Calculations on GaInLaY (space group P4mm, No. 99) with r²SCAN yield a computed bandgap energy of 0.00 eV.
Calculations on AgLaO8S2 (space group P-1, No. 2) with HSE yield a computed bandgap energy of 5.96 eV.
Calculations on Cs2O6OsTl3 (space group C2/m, No. 12) with HSE yield a computed bandgap energy of 0.37 eV.
With HSE, we obtain for SrCaLa2S4 (space group P2/m) a computed bandgap energy of 0.00 eV.
Calculations on As3IrNi4Y2 (space group P-4m2, No. 115) with HSE yield a computed bandgap energy of 0.00 eV.
With r2SCAN+rVV10, we obtain for Al2Cl8CsTl (space group R-3, No. 148) a computed bandgap energy of 5.28 eV.
With HSE, we obtain for NdPS (space group Pnma, No. 62) (remark: 4f levels left out) a computed bandgap energy of 0.76 eV.
Calculations on Au2Cu2Pd3 (space group C2/m, No. 12) with r²SCAN yield a computed bandgap energy of 0.00 eV.